Calculated properties

With PBEsol on HSE06 geometries, we obtain for a Lu–Zr defect pair (Lu_Hf–Zr_Hf) in baddeleyite-type HfO2 (charge +1, spin 1, about C1 symmetry, nucleus: O with 2 Hf at 2.04 to 2.09 Å and 1 Lu at 2.13 Å, 2.84 Å from the atom with the most spin) an isotropic ¹⁷O hyperfine coupling a of -3.46 MHz, an axial ¹⁷O hyperfine coupling b (A∥ = a + 2b) of -4.98 MHz, a quadrupole coupling eQVzz/h of ¹⁷O of 1.55 MHz and a net spin on the atom (in its Voronoi cell) of 0.093 electrons. Calculations on a C–N defect pair (C_O–N_O) in monoclinic ZrO2 in P21/c (charge 0, spin 1/2, on the O site with 4 Zr at a mean 2.21 Å and the O site with 3 Zr at a mean 2.09 Å, about C1 symmetry, nucleus: O with 4 Zr at 2.12 to 2.28 Å, 3.4 Å from the atom with the most spin) with r²SCAN on HSE06 geometries (remark: this charge is never the stable one; in a test radical the isotropic part was over 25% off the all-electron value) yield an isotropic ¹⁷O hyperfine coupling a of -9.24 MHz and an axial ¹⁷O hyperfine coupling b (A∥ = a + 2b) of -2.41 MHz. Calculations on a Ga–O defect pair (Ga_Al–O_i) in sapphire (Al2O3) (charge -1, spin 1/2, about C1 symmetry, nucleus: O with 3 Al at 1.85 to 2.05 Å and 1 O at 1.86 Å, part of the defect, 1.86 Å from the atom with the most spin) with r²SCAN on HSE06 geometries (remark: this charge is never the stable one; in a test radical the isotropic part was over 25% off the all-electron value) yield an isotropic ¹⁷O hyperfine coupling a of -91.5 MHz and an axial ¹⁷O hyperfine coupling b (A∥ = a + 2b) of -78.1 MHz. Calculations on a S–H defect pair (S_O–H_i) in quartz (SiO2) in P3221 (charge 0, spin 1/2, about C1 symmetry, nucleus: O with 2 Si at 1.61 Å, 2.45 Å from the atom with the most spin) with DD-PBE0 on HSE06 geometries (remark: this charge is never the stable one) yield an isotropic ¹⁷O hyperfine coupling a of -5.58 MHz, an axial ¹⁷O hyperfine coupling b (A∥ = a + 2b) of -2.34 MHz, a quadrupole coupling eQVzz/h of ¹⁷O of -5.71 MHz and a net spin on the atom (in its Voronoi cell) of 0.012 electrons. With PBEsol on HSE06 geometries, we obtain for a Li–Si defect pair (Li_Ga–Si_Ga) in beta-Ga2O3 in C2/m (charge 0, spin 1/2, on the Ga site with 4 O at a mean 1.84 Å and the Ga site with 4 O at a mean 1.84 Å, about C1 symmetry, nucleus: O with 2 Ga at 1.89 to 2.01 Å and 1 Li at 1.99 Å, with the most spin) an isotropic ¹⁷O hyperfine coupling a of -29.0 MHz, an axial ¹⁷O hyperfine coupling b (A∥ = a + 2b) of -91.4 MHz, a quadrupole coupling eQVzz/h of ¹⁷O of -7.17 MHz and a net spin on the atom (in its Voronoi cell) of 0.605 electrons.